Computed values

Crystal, Symmetry, Case, Theory, Calculated electronic band gap [eV]
Sr2ZrRuO6, I4/m, +1.5% uniaxial strain along [100], DFT-PBE, 0.0